Calculated properties

We ran DFT-PBEsol on Mn_Co (site 2 of 3) in W-Co-Al compound WCo₄Al (P3̄m1) (substitution level 1/24) (remark: doubtful) and found that its lattice parameter a is 4.627 Å, its c lattice constant is 7.458 Å, its mean distance between the dopant and its 6 nearest neighbours is 2.287 Å and its volume change per atom is 0.169 %.
When Ge₃Sb₂Se₂Te₄ (Cm) is calculated with r²SCAN+rVV10, the lattice parameter a is 7.115 Å, the cell parameter along the b axis is 4.108 Å and the c lattice constant is 21.11 Å.
We ran DFT-r2SCAN on RbK₃Na₂As₂ (rubidium potassium sodium arsenide) (P3m1) and found that its lattice parameter a is 5.348 Å and its c lattice constant is 10.73 Å.
When Co substituting for Mg in MgCN2 (R-3m) (1 in 16) is calculated with DFT-HSE06, the lattice parameter a is 3.273 Å, the c lattice constant is 14.09 Å, the mean distance between the dopant and its 6 nearest neighbours is 2.189 Å and the volume change per atom is -0.221 %.
When In_Hg in Br₂HgO₂Sr₂ (C2/m) (substitution level 1/4) is calculated with DFT-HSE06, the lattice parameter a is 12.16 Å, the cell parameter along the b axis is 4.046 Å, the c lattice constant is 8.117 Å, the mean distance between the dopant and its 2 nearest neighbours is 2.116 Å and the volume change per atom is 0.884 %.
We ran DFT-r2SCAN on Be_Si in Mg₂O₄Si (P3̄m1) (substitution level 1/6) and found that its lattice parameter a is 5.911 Å, its c lattice constant is 4.788 Å, its mean distance between the dopant and its 4 nearest neighbours is 1.646 Å and its volume change per atom is -0.701 %.
When a (100)-oriented slab of Au₂Cu₈Si (gold copper silicide) (slab thickness of about 13 Å, surface indexed in the ordered cell) is calculated with DFT-PBEsol, the lattice parameter a is 3.727 Å, the cell parameter along the b axis is 5.827 Å, the ⟨dNN⟩ is 2.474 Å and the thickness t measured between outermost atomic centres is 11.82 Å.
When Na₂AlF₅ (sodium aluminum fluoride) (C2/m) is calculated with DFT-HSE06, the lattice parameter a is 6.480 Å, the cell parameter along the b axis is 10.19 Å, the c lattice constant is 3.619 Å, the D_calc is 2.813 g/cm^3, the ⟨dNN⟩ is 1.942 Å and the Al–neighbour distance averaged over the 6 closest atoms is 1.806 Å.
When the Ti-Ni-Zn compound Ti₂Ni₉Zn (P4/mmm) is calculated with DFT-r2SCAN, the lattice parameter a is 3.570 Å and the c lattice constant is 10.60 Å.
When the Ti-Nb-Zn compound TiNb₂Zn₆ (P6/mmm) is calculated with DFT-r2SCAN, the lattice parameter a is 7.298 Å, the c lattice constant is 2.954 Å, the D_calc is 7.628 g/cm^3, the ⟨dNN⟩ is 2.566 Å and the minimum distance between any two atoms is 2.426 Å.
When Pt_Pd (site 2 of 3) in Pd-Cu-In compound Pd₃Cu₃In₂ (Pmmm) (substitution level 1/12) is calculated with DFT-r2SCAN, the lattice parameter a is 3.971 Å, the cell parameter along the b axis is 3.970 Å, the c lattice constant is 7.578 Å, the mean distance between the dopant and its 12 nearest neighbours is 2.753 Å and the volume change per atom is 0.085 %.
When Ga_Sn in Ca-Zn-Sn compound CaZnSn (F4̄3m) (substitution level 1/8) is calculated with DFT-r2SCAN, the lattice parameter a is 6.643 Å, the mean distance between the dopant and its 4 nearest neighbours is 2.804 Å and the volume change per atom is -0.779 %.
We ran DFT-PBEsol on a (110)-oriented slab of Ti-Nb compound TiNb (~14 Å thick) and found that its lattice parameter a is 3.224 Å, its cell parameter along the b axis is 4.560 Å, its ⟨dNN⟩ is 2.719 Å and its thickness t measured between outermost atomic centres is 11.27 Å.
When Ga substituting for Zn in Ca2MgZn3 (R-3m) (1 in 12) is calculated with DFT-r2SCAN, the lattice parameter a is 5.690 Å, the c lattice constant is 13.76 Å, the mean distance between the dopant and its 6 nearest neighbours is 2.877 Å and the volume change per atom is 0.053 %.
When Ge_Sb in I₂PSbSr₄ (P2/m) (substitution level 1/4) is calculated with DFT-r2SCAN, the lattice parameter a is 8.143 Å, the cell parameter along the b axis is 4.622 Å, the c lattice constant is 8.350 Å, the mean distance between the dopant and its 6 nearest neighbours is 3.129 Å and the volume change per atom is -1.000 %.
When a 2D sheet of CS₂Ta₂ is calculated with DFT-r2SCAN, the lattice parameter a is 3.286 Å and the thickness t measured between outermost atomic centres is 5.567 Å.